First-principles data

[DFT (r2SCAN)] Si (silicon), substitutional sulfur impurity adjacent to a substitutional sulfur impurity (S_Si–S_Si), net spin moment: 0 μB for charge +2, 1 μB for charge +1 (remark: depends on the cell's size): configuration-coordinate difference ΔQ between the q = +2 and q = +1 equilibrium geometries = 0.52 amu^½ Å, largest atom displacement on changing charge state, +2/+1 = 0.02 Å
[DFT (r2SCAN)] monoclinic HfO2 in P21/c, In on Hf's site next to Lu on Hf's site, net spin 1 μB at charge -1 and 0 μB at charge -2, in a metastable form at charge -1 (remark: one charge is never the lowest (negative U); the pair isn't bound at some charges; depends on the cell's size): configuration-coordinate difference ΔQ between the q = -1 and q = -2 equilibrium geometries = 0.73 amu^½ Å, largest atom displacement on changing charge state, -1/-2 = 0.03 Å